formula  theory  result
ScCl3 + HCOOH → Sc(HCOO)Cl2 + HCl (gas-phase protonolysis)  ωB97X-D3(BJ)  Sc–Cl interatomic distance for the bond that reacts in the first reactant 2.27 Å; Mayer bond order (MBO) of the reactive Sc–Cl bond in the first reactant 1.09; q(Sc) (Hirshfeld, reactant 1) 0.70 e; separation between the H and O atoms of the second reactant's reacting bond 0.97 Å; Mayer bond order (MBO) of the reactive H–O bond in the second reactant 0.95
gaseous ScCl2(OMe)  PBE0-D3(BJ)  R(Sc-Cl), central atom-ligand 2.302 Å; R(Sc-O), central atom-ligand 1.817 Å; IAO net atomic charge on the central scandium atom 1.36 e; QTAIM atomic charge q(Sc) at the central atom 2.04 e
gaseous ScCl2(NCO)  PBE0-D3(BJ)  R(Sc-Cl), central atom-ligand 2.277 Å; R(Sc-N), central atom-ligand 1.963 Å; IAO net atomic charge on the central scandium atom 1.39 e; QTAIM atomic charge q(Sc) at the central atom 2.05 e